Simulation summary

LaPt<sub>4</sub>Zn (Cmmm, no. 65)
functional: r²SCAN+SOC
density of electronic states g(E) within roughly 0.4 eV on either side of the Fermi level: 0.431 states/eV per atom

MgPt<sub>5</sub>Pd<sub>2</sub> (C2/m, no. 12)
functional: HSE12s
density of electronic states g(E) within roughly 0.4 eV on either side of the Fermi level: 0.670 states/eV per atom

Pt<sub>2</sub>Cu<sub>3</sub> (C2/m, no. 12), neutral Va<sub>Pt</sub> defect, 30 atoms per supercell
functional: PBEsol
density of electronic states g(E) within roughly 0.4 eV on either side of the Fermi level: 0.617 states/eV per atom

Cr<sub>23</sub>C<sub>6</sub> (Fm-3m, no. 225)
functional: r²SCAN+rVV10
density of electronic states g(E) within roughly 0.4 eV on either side of the Fermi level: 0.775 states/eV per atom

Sc6Sb5Se (C2/m), neutral O interstitial, 36-atom cell
functional: BLYP
density of electronic states g(E) within roughly 0.4 eV on either side of the Fermi level: 0.239 states/eV per atom

Sc<sub>2</sub>Zr<sub>2</sub>Se<sub>3</sub>S<sub>3</sub> (Pm, no. 6)
functional: HISS
density of electronic states g(E) within roughly 0.4 eV on either side of the Fermi level: 0.203 states/eV per atom
mixing enthalpy with respect to P-6c2 ScZrSe<sub>3</sub> and P-6c2 ScZrS<sub>3</sub>: 3.763 meV/atom

NaBa3Ta2O9 (P-3m1), neutral Ta vacancy, 45-atom cell
functional: PBEsol
density of electronic states g(E) within roughly 0.4 eV on either side of the Fermi level: 0.701 states/eV per atom

Mg11YCu (C2/m), neutral Y-on-Cu antisite, 52-atom cell
functional: r²SCAN+SOC
density of electronic states g(E) within roughly 0.4 eV on either side of the Fermi level: 0.448 states/eV per atom

delta-Cr, Zr<sub>Cr</sub> defect (12-fold site), 1 in every 32 substituted
functional: PBEsol
density of electronic states g(E) within roughly 0.4 eV on either side of the Fermi level: 0.898 states/eV per atom

Ti<sub>2</sub>W<sub>5</sub>C<sub>3</sub>N<sub>4</sub> (P3m1, no. 156), O<sub>N</sub> defect (site 3 of 4), 25% O doping
functional: HSE06
density of electronic states g(E) within roughly 0.4 eV on either side of the Fermi level: 0.245 states/eV per atom

Fe<sub>3</sub>Co (Cmmm, no. 65), neutral Va<sub>Co</sub> defect, 32 atoms per supercell
functional: LDA
density of electronic states g(E) within roughly 0.4 eV on either side of the Fermi level: 0.696 states/eV per atom
electron spin polarization in an energy window around E<sub>F</sub>: -27.36 %
cell spin magnetic moment: 74.62 μB
largest local magnetic moment (spin contribution): 2.759 μB

Ge<sub>7</sub>Si<sub>5</sub>C<sub>4</sub> (P1, no. 1), P<sub>C</sub> defect (site 1 of 4), 1 in every 8 substituted
functional: r2SCAN
density of electronic states g(E) within roughly 0.4 eV on either side of the Fermi level: 0.148 states/eV per atom

Sr<sub>2</sub>Ag (C2/m, no. 12)
functional: HSE03
density of electronic states g(E) within roughly 0.4 eV on either side of the Fermi level: 0.727 states/eV per atom

SnGe<sub>11</sub> (R3, no. 146), In<sub>Sn</sub> defect, 1 in every 4 substituted
functional: BEEF-vdW
density of electronic states g(E) within roughly 0.4 eV on either side of the Fermi level: 0.104 states/eV per atom

TaVSi<sub>2</sub>As<sub>2</sub> (P4mm, no. 99)
functional: MS-PBEl
density of electronic states g(E) within roughly 0.4 eV on either side of the Fermi level: 0.249 states/eV per atom

Ti<sub>12</sub>AgZn<sub>3</sub> (P4/mmm, no. 123)
functional: LDA
density of electronic states g(E) within roughly 0.4 eV on either side of the Fermi level: 1.343 states/eV per atom